Compound; Space group; measured; Theory; Calculated energy band gap [eV]
hexagonal gadolinium(III) oxide; P-3m1, no. 164; Gd2O3 (Ia-3): band gap = 5.6 eV; HSE06+D3(BJ); 5.49